DFT results

## thermal ALD of Ni2Si on Ni-terminated δ-Ni2Si(100) (axes b < a < c) from Ni(CH2CHCH2)Cp, then SiH4, doses: 10 Pa for 2 s then 100 Pa for 10 s, with 5 s purges
a mean-field microkinetic model on RPBE//rev-vdW-DF2 (worse than guessing on published processes) results
remark: this model missed its lab check; growth from the precursor alone may be false; the precursor already loosens a ligand as it lands; the model has no sink for the precursor's carbon, so any that stays limits growth; saturation is unsure, as dense layers rebuild the surface; no growth of Ni2Si, with solid C favoured; that may be false, as this functional puts deposition too far uphill
net Ni growth per cycle at 200 °C: 0.00 atoms/nm²
net Si growth per cycle at 200 °C: 0.00 atoms/nm²
net Ni growth per cycle at 300 °C: 0.00 atoms/nm²
net Si growth per cycle at 300 °C: 0.00 atoms/nm²
net Ni growth per cycle at 400 °C: 0.00 atoms/nm²
net Si growth per cycle at 400 °C: 0.00 atoms/nm²